DFT results

Task: estimate the one-shot HSE06 on r²SCAN+rVV10 orbitals and geometries result for a freestanding HfO₂ membrane with (101) faces and 6 cation layers, derived from the tetragonal P42/nmc polymorph (indexed on a 3.6 × 3.6 × 5.2 Å cell, bare, doped with 1 Si for Hf per 45 Å² cell, dopants in the outermost cation layer) (remark: not checked against measurements; the doped film is only metastable).
Answer: solution energy (taking up α-cristobalite and giving off monoclinic HfO2) 0.616 eV per Si

Task: estimate the r²SCAN on r²SCAN+rVV10 geometries result for a free-standing (100) film of 6 cation layers cut from polar orthorhombic (Pca21) Hf0.5Zr0.5O2 (polar axis c, Hf and Zr in alternate planes, 1×2 cell, bare, doped with 1 Si for Hf per 51 Å² cell, dopants in the second cation layer at the face with the lower vacuum level before doping) (remark: not checked against measurements; the doped film is only metastable).
Answer: solution energy (taking up α-cristobalite and giving off monoclinic HfO2) 0.331 eV per Si and change on doping in the vacuum-level step (face with the higher vacuum level before doping minus face with the lower vacuum level before doping) -0.07 eV